Relaxed structures from a DFT study of interstitial H in CaF2 (Fm-3m)

They can include metastable forms, forms that only their symmetry keeps from distorting, and reference structures, such as a clean host or a free molecule. Many lattices were held, and may come from another functional. Learned potentials proposed many of the starting structures, and made any amorphous part.

A supercell with the defect (24 Ca, 48 F and 1 H atoms, charge -1), relaxed in r2SCAN:
73
Lattice="2.7193 5.4386 8.1578 -5.4386 -2.7193 8.1578 10.8771 -2.7193 2.7193" pbc="T T T"
Ca 2.706 0.013 2.719
F -1.348 -1.357 4.088
F 1.353 -1.354 4.073
F 4.077 -1.359 4.071
F 9.52 -1.36 4.058
F 6.79 -1.349 4.076
F 4.071 1.345 4.084
F 1.359 1.351 4.088
Ca 2.702 -2.702 5.41
Ca 8.187 -2.7 5.407
Ca 0 0 5.445
Ca 2.715 2.841 5.442
Ca 5.421 -0.001 5.455
F -1.346 -1.362 6.803
F 1.365 -1.364 6.793
F 4.081 -1.357 6.796
F 9.518 -1.361 6.795
F 6.8 -1.343 6.793
F 1.358 1.343 6.804
F 4.078 1.357 6.801
F 6.794 1.363 6.804
Ca 0 -2.737 8.142
Ca 2.737 0 8.143
Ca 5.443 -2.843 8.156
Ca -2.7 0.027 8.189
Ca 8.158 -0.001 8.153
Ca -0.028 2.7 8.19
Ca 5.456 2.701 8.187
F 1.349 -4.083 9.514
F -4.081 -1.367 9.52
F -1.346 -1.366 9.521
F 1.364 -1.365 9.504
F 6.799 -1.352 9.509
F 9.518 -1.359 9.521
F 4.087 -1.346 9.514
F 1.368 1.349 9.521
F -1.361 1.359 9.539
F 4.08 1.358 9.527
F 6.805 1.353 9.524
F 9.506 1.356 9.509
F 1.365 4.078 9.521
F 4.076 4.083 9.529
F 6.797 4.074 9.525
F 3.994 -3.995 9.588
F 6.887 -3.992 9.6
F 12.151 1.274 9.603
Ca 2.696 -2.696 10.885
Ca 0.024 -0.024 10.87
Ca 5.452 -0.013 10.878
Ca 2.706 2.732 10.877
Ca 8.171 2.706 10.878
F 4.066 -1.353 12.234
F 6.801 -1.353 12.235
F -1.274 1.274 12.167
F 1.371 1.364 12.241
F 4.081 1.364 12.23
F 6.801 1.355 12.226
F 9.514 1.36 12.234
F 1.356 -1.354 12.252
Ca 5.42 -2.747 13.566
Ca 2.72 0.018 13.613
Ca -0.124 2.723 13.599
Ca 8.155 0.003 13.742
F 6.711 -1.448 14.875
F 6.716 1.446 14.873
F 9.604 1.445 14.872
F 4.066 -1.358 14.952
F -1.278 1.274 15.04
F 1.363 1.364 14.958
F 4.075 1.355 14.955
Ca 5.563 -0.004 16.314
H 8.158 0.002 16.314
Ca 8.162 -0.003 18.892

A supercell with the defect (24 Ca, 48 F and 1 H atoms, charge -1), relaxed in HSE06:
73
Lattice="2.7193 5.4386 8.1578 -5.4386 -2.7193 8.1578 10.8771 -2.7193 2.7193" pbc="T T T"
Ca 2.706 0.012 2.72
F -1.348 -1.359 4.09
F 1.354 -1.356 4.075
F 4.076 -1.362 4.071
F 9.518 -1.36 4.06
F 6.791 -1.346 4.076
F 1.359 1.346 4.089
F 4.074 1.345 4.084
Ca 2.703 -2.703 5.41
Ca 8.187 -2.7 5.408
Ca 0.001 -0.001 5.446
Ca 2.715 2.841 5.442
Ca 5.42 -0.001 5.455
F -1.342 -1.359 6.806
F 1.366 -1.365 6.794
F 4.083 -1.355 6.795
F 9.518 -1.362 6.796
F 6.798 -1.343 6.793
F 1.36 1.343 6.804
F 4.076 1.355 6.802
F 6.793 1.364 6.803
Ca 0 -2.738 8.142
Ca 2.738 0 8.142
Ca 5.443 -2.843 8.155
Ca -2.7 0.029 8.19
Ca 8.158 0 8.152
Ca -0.028 2.7 8.189
Ca 5.456 2.702 8.187
F 1.345 -4.085 9.514
F -4.079 -1.366 9.522
F -1.348 -1.368 9.523
F 1.365 -1.366 9.505
F 9.517 -1.358 9.521
F 4.084 -1.346 9.513
F 6.8 -1.346 9.508
F 1.367 1.346 9.522
F -1.36 1.36 9.537
F 4.083 1.361 9.526
F 6.804 1.355 9.522
F 9.507 1.359 9.507
F 1.366 4.08 9.523
F 4.076 4.083 9.531
F 6.798 4.076 9.525
F 3.994 -3.994 9.589
F 6.886 -3.99 9.601
F 12.15 1.272 9.602
Ca 2.695 -2.695 10.885
Ca 0.024 -0.025 10.87
Ca 5.452 -0.012 10.877
Ca 2.707 2.732 10.878
Ca 8.171 2.706 10.877
F 4.067 -1.352 12.232
F 6.798 -1.354 12.234
F -1.273 1.273 12.166
F 1.375 1.365 12.241
F 4.08 1.362 12.231
F 6.802 1.355 12.224
F 9.512 1.359 12.232
F 1.355 -1.354 12.25
Ca 5.42 -2.749 13.565
Ca 2.72 0.018 13.613
Ca -0.123 2.724 13.599
Ca 8.154 0.003 13.743
F 4.062 -1.361 14.949
F 6.712 -1.448 14.874
F 6.714 1.443 14.872
F 9.604 1.446 14.873
F -1.276 1.276 15.04
F 1.364 1.362 14.958
F 4.074 1.356 14.955
Ca 5.562 -0.005 16.313
H 8.158 0.002 16.315
Ca 8.162 -0.003 18.89

A supercell with the defect (24 Ca, 48 F and 1 H atoms, charge -1), relaxed in PBEsol:
73
Lattice="2.7193 5.4386 8.1578 -5.4386 -2.7193 8.1578 10.8771 -2.7193 2.7193" pbc="T T T"
Ca 2.706 0.013 2.72
F -1.35 -1.358 4.088
F 1.353 -1.353 4.074
F 4.076 -1.36 4.071
F 9.518 -1.36 4.058
F 6.791 -1.348 4.076
F 1.358 1.349 4.088
F 4.073 1.347 4.084
Ca 2.702 -2.702 5.409
Ca 8.187 -2.7 5.407
Ca 0 0 5.446
Ca 2.715 2.844 5.441
Ca 5.42 -0.001 5.456
F -1.344 -1.359 6.806
F 1.364 -1.365 6.793
F 4.082 -1.356 6.795
F 9.519 -1.361 6.795
F 6.799 -1.344 6.792
F 1.359 1.344 6.805
F 4.076 1.355 6.802
F 6.794 1.365 6.804
Ca 0 -2.738 8.142
Ca 2.738 0 8.142
Ca 5.444 -2.845 8.156
Ca -2.7 0.029 8.19
Ca 8.158 0 8.152
Ca -0.029 2.7 8.19
Ca 5.456 2.702 8.188
F 1.348 -4.084 9.514
F -4.078 -1.365 9.521
F -1.348 -1.367 9.522
F 1.365 -1.366 9.504
F 6.801 -1.35 9.509
F 9.517 -1.359 9.521
F 4.085 -1.347 9.513
F 1.367 1.347 9.522
F -1.359 1.36 9.539
F 4.083 1.36 9.526
F 6.805 1.353 9.523
F 9.508 1.358 9.509
F 1.365 4.078 9.522
F 4.076 4.082 9.529
F 6.798 4.075 9.525
F 3.995 -3.994 9.588
F 6.883 -3.994 9.6
F 12.152 1.275 9.6
Ca 2.696 -2.695 10.885
Ca 0.024 -0.024 10.87
Ca 5.453 -0.014 10.877
Ca 2.706 2.733 10.878
Ca 8.172 2.705 10.877
F 4.067 -1.352 12.233
F 6.798 -1.355 12.234
F -1.275 1.274 12.168
F 1.372 1.365 12.241
F 4.079 1.363 12.23
F 6.802 1.356 12.226
F 9.513 1.36 12.233
F 1.354 -1.354 12.251
Ca 5.42 -2.749 13.565
Ca 2.72 0.019 13.613
Ca -0.125 2.724 13.599
Ca 8.155 0.003 13.746
F 4.064 -1.361 14.95
F 6.713 -1.446 14.874
F 6.717 1.442 14.874
F 9.604 1.445 14.874
F -1.278 1.277 15.039
F 1.363 1.362 14.959
F 4.075 1.357 14.954
Ca 5.564 -0.005 16.314
H 8.158 0.001 16.315
Ca 8.161 -0.003 18.887

A supercell with the defect (24 Ca, 48 F and 1 H atoms, charge -1), relaxed in RPBE:
73
Lattice="2.7193 5.4386 8.1578 -5.4386 -2.7193 8.1578 10.8771 -2.7193 2.7193" pbc="T T T"
Ca 2.705 0.013 2.719
F -1.35 -1.36 4.091
F 1.353 -1.353 4.073
F 4.077 -1.361 4.071
F 9.52 -1.363 4.055
F 6.791 -1.347 4.076
F 4.071 1.346 4.085
F 1.36 1.35 4.091
Ca 2.702 -2.702 5.408
Ca 8.188 -2.699 5.406
Ca 0 0 5.446
Ca 2.714 2.842 5.442
Ca 5.42 -0.001 5.456
F -1.345 -1.36 6.804
F 1.365 -1.365 6.793
F 4.084 -1.358 6.798
F 9.519 -1.361 6.796
F 6.798 -1.345 6.794
F 1.36 1.345 6.804
F 4.074 1.357 6.799
F 6.793 1.365 6.804
Ca 0 -2.739 8.142
Ca 2.739 0 8.142
Ca 5.444 -2.844 8.156
Ca -2.699 0.03 8.192
Ca 8.158 0 8.151
Ca -0.03 2.699 8.192
Ca 5.456 2.701 8.189
F 1.347 -4.087 9.513
F -4.08 -1.367 9.52
F -1.347 -1.367 9.522
F 1.366 -1.366 9.502
F 6.799 -1.351 9.507
F 9.517 -1.359 9.521
F 4.087 -1.347 9.512
F 1.367 1.347 9.521
F -1.362 1.362 9.542
F 4.081 1.36 9.527
F 6.806 1.352 9.524
F 9.509 1.359 9.506
F 1.367 4.08 9.521
F 4.074 4.084 9.528
F 6.798 4.076 9.526
F 3.993 -3.992 9.587
F 6.885 -3.993 9.601
F 12.151 1.274 9.601
Ca 2.694 -2.694 10.885
Ca 0.025 -0.025 10.87
Ca 5.453 -0.014 10.878
Ca 2.705 2.733 10.877
Ca 8.172 2.705 10.878
F 4.067 -1.353 12.233
F 6.8 -1.353 12.235
F -1.274 1.273 12.169
F 1.372 1.367 12.242
F 4.08 1.362 12.229
F 6.804 1.354 12.227
F 9.511 1.358 12.234
F 1.354 -1.353 12.253
Ca 5.419 -2.75 13.564
Ca 2.72 0.019 13.614
Ca -0.124 2.724 13.599
Ca 8.155 0.003 13.746
F 6.712 -1.447 14.874
F 6.716 1.443 14.874
F 9.605 1.446 14.873
F 4.064 -1.359 14.951
F -1.277 1.276 15.039
F 1.362 1.364 14.957
F 4.077 1.354 14.956
Ca 5.563 -0.005 16.314
H 8.158 0.001 16.315
Ca 8.162 -0.004 18.887
